Crystal & Space group & Theory & Calculated least direct gap by G0W0 with spin-orbit coupling [eV] & Calculated excess of the least direct gap over the band gap by G0W0 with spin-orbit coupling [eV] \\
\hline
LiGaSe2 & Pna21 & G₀W₀@r²SCAN (with r²SCAN's spin-orbit coupling added) & 3.67 & 0.00 \\
NaLaPdO3 & P-1 & G₀W₀@r²SCAN (with r²SCAN's spin-orbit coupling added) & 3.51 & 0.12 \\
monoclinic SiS$_{2}$ & P2$_{1}$/c, monoclinic & G₀W₀@r²SCAN & 5.09 & 0.22 \\
InSb3Se6 & P21/m & G₀W₀@r²SCAN (with r²SCAN's spin-orbit coupling added) & 0.71 & 0.00 \\
monoclinic BaGa$_{2}$As$_{2}$ & P2$_{1}$/c, monoclinic & G₀W₀@r²SCAN (with r²SCAN's spin-orbit coupling added) & 1.96 & 0.15 \\
orthorhombic Ag$_{2}$S$_{3}$ & Fdd2, orthorhombic & G₀W₀@r²SCAN (with r²SCAN's spin-orbit coupling added) & 2.07 & 0.04 \\
rhombohedral Sr$_{3}$Al$_{2}$O$_{6}$ & R$\bar{3}$, rhombohedral & G₀W₀@r²SCAN (with r²SCAN's spin-orbit coupling added) & 5.99 & 0.03 \\
α-NaVO$_{3}$ & - & G₀W₀@r²SCAN & 5.90 & 0.02 \\
tetragonal BeIn$_{2}$Se$_{4}$ & I$\bar{4}$, tetragonal & G₀W₀@r²SCAN (with r²SCAN's spin-orbit coupling added) & 2.46 & 0.00 \\
orthorhombic Bi$_{2}$Al$_{4}$O$_{9}$ & Pbam, orthorhombic & G₀W₀@r²SCAN (with r²SCAN's spin-orbit coupling added) & 4.82 & 0.00 \\
monoclinic BaBS$_{3}$ & P2$_{1}$/c, monoclinic & G₀W₀@r²SCAN (with r²SCAN's spin-orbit coupling added) & 4.60 & 0.09 \\
tetragonal Zn$_{5}$TeSe$_{4}$ & I$\bar{4}$m2, tetragonal & G₀W₀@r²SCAN (with r²SCAN's spin-orbit coupling added) & 2.22 & 0.00 \\